{"formula": "YSc4InN6", "sg": "C2", "xc": "revPBE", "remark": "doubtful: it includes the strain energy of another functional's geometry", "E_f [eV per atom]": -1.54}
{"formula": "ScAl3O6", "sg": "R3", "xc": "PBEsol", "E_f [eV per atom]": -3.23}